Simulation summary

According to LAK, C3 Hf2 Ta1 (P-3m1, trigonal) has a density of states within about 0.4 eV of the Fermi level of 0.196 states/eV per atom.